Calculated properties

We ran DD-PBE0 on HSE06 geometries on a substitutional rhenium impurity at the tin site in cassiterite (stannic oxide) (charge +2, spin 1/2, about D2h symmetry, nucleus: Sn with 6 O at 2.04 to 2.17 Å, 3.76 Å from the atom with the most spin, mean of 4 alike) (remark: the isotropic part lacks core polarization) and found that its a_iso(¹¹⁹Sn) is -88.4 MHz and its ¹¹⁹Sn dipolar hyperfine coupling T (A∥ = a_iso + 2T) is -5.11 MHz.